{"formula": "orthorhombic Pd₃Cu₂Au₃", "sg": "Amm2, No. 38", "xc": "OFR2", "remark": "doubtful: it includes the strain energy of another functional's geometry", "mixing energy relative to Pd₃Cu₅ and Pd₃Au₅ in the Cmmm structure [meV per atom]": -3.580}